reduced-density amorphous InGaZnO$_4$ (ρ = 4.75 g cm⁻³), O atom (bonded to 1 In and 2 Ga; 3.91 Å from the defect) at interstitial H (charge +1; as a hydroxyl; nearest metals Ga at 2.5 Å, In at 2.8 Å, In at 2.9 Å, In at 3.0 Å and In at 3.0 Å); LAK on r²SCAN geometries (remark: such values missed their lab check; a learned potential made the glass; includes a lasting rearrangement of the glass); quadrupole coupling C_Q of ¹⁷O: 4.77 MHz